Simulation summary

compound & space group & functional & Mn–F nearest-neighbor distance [Å] & Ba–F nearest-neighbor distance [Å] \\
\hline
cubic BaMnF6 & Fm-3m & r²SCAN+U & 1.81 & 2.58 \\